An H atom (neighbours Zn at 1.81 Å (which has 5 O), Zn at 1.83 Å (4 O); nearest O at 2.18 and 2.52 Å) with the most spin in its sphere at interstitial H (charge 0; as H on metal; nearest metals Zn at 1.8 Å, Zn at 1.8 Å, Ga at 2.9 Å, Ga at 2.9 Å and Zn at 3.2 Å) in amorphous In-Ga-Zn oxide (In:Ga:Zn = 1:3:6) was studied in r2SCAN (remark: a learned potential made the glass; the structure isn't a minimum in HSE06; this form is never the stable one in HSE06), where its isotropic hyperfine coupling a_iso(¹H) equals 813 MHz, its smallest-magnitude principal value of the ¹H hyperfine tensor equals 811 MHz, its ¹H A-tensor principal value (middle by absolute value) equals 813 MHz and its ¹H HFCC (largest-magnitude principal component) equals 815 MHz.
Within r2SCAN, a-In-Ga-O (In:Ga = 3:1) containing an H_i defect (180-atom supercell, sample 3) (remark: a learned potential made the glass; the activation energy is too high, to judge by measurements) is found to have a minimax barrier for long-range diffusion starting at the lowest-energy site, charge state +1 of 1.22 eV.